Calculated properties

Formula & Space group & Functional & Remark & Energy of mixing from BiSb and BiAs in the R3m structure [meV/atom] \\
\hline
ordered BiSb$_{0.25}$As$_{0.75}$ & R3m & r²SCAN+rVV10 & doubtful: it includes the strain energy of another functional's geometry & 21.96 \\